First-principles data

At the LDA level, Ag3CuN4C4O4 (space group P-1) (remark: doubtful: it includes the strain energy of another functional's geometry) shows an energy relative to the composition-weighted average of AgNCO and CuNCO in their Cmcm forms of -0.157 meV per atom.